Calculations on hexagonal MoW2VS8 in P-6m2, No. 187 (lattice fixed to that of NbW2MoS8) with PBE+D3(BJ) yield a total magnetic moment per atom of 0.1 Bohr magnetons per atom.

Calculations on triclinic VZrCa2O6 in P-1, No. 2 with r2SCAN yield a total magnetic moment per atom of 0.0 Bohr magnetons per atom.

Calculations on VTiSi in F-43m with LDA yield a total magnetic moment per atom of 1.0 Bohr magnetons per atom.

Calculations on cubic Ga3Er in Pm-3m, No. 221 with AM05+U yield a total magnetic moment per atom of 0.7 Bohr magnetons per atom.

Calculations on half-Heusler NiErSb with PBE yield a total magnetic moment per atom of 0.9 Bohr magnetons per atom.

With PBE, we obtain for CuInGaO4 in R3m a total magnetic moment per atom of 0.1 Bohr magnetons per atom.

Calculations on cubic ordered Mg0.5Zn0.5Ni in Fm-3m, No. 225 (lattice fixed to that of MgNi2Sn) with WC yield a total magnetic moment per atom of 0.0 Bohr magnetons per atom.

Calculations on rhombohedral NiClI in R3m, No. 160 (under 4 GPa pressure) with PBE+D3(BJ) yield a total magnetic moment per atom of 0.6 Bohr magnetons per atom.